Calculated properties

PET-OMAD-S+D3(BJ) (machine-learned potential) predicts that monoclinic ferrocene (C10H10Fe) (at 2 GPa) has a mean atomic volume of 7.6 A^3/atom. r²SCAN gives WNb2ZrC4 (R3m) an enthalpy of formation of -0.59 eV atom⁻¹.